First-principles data

GGA-PBEsol gives TiPtAl₂ (#123) (remark: doubtful: the average over energy may be far from the value at the Fermi level itself, and can even change the other way) a density of states within about 0.4 eV of the Fermi level of 0.463 states/eV per atom. r2SCAN+D4+SOC predicts that a neutral Ga monovacancy (site 1 of 2) in Ba₂Ga₃Si (#69) (24-atom cell) has a density of states within about 0.4 eV of the Fermi level of 0.517 states/eV per atom. GGA-PBEsol gives P substituting for O in Cu2OCl2 (Fddd) (1 in 6) a density of states within about 0.4 eV of the Fermi level of 0.549 states/eV per atom. r²SCAN predicts that In substituting for Mg (site 1 of 3) in SrMg₆Ga₂ (#123) (1 in 24) has a density of states within about 0.4 eV of the Fermi level of 0.359 states/eV per atom.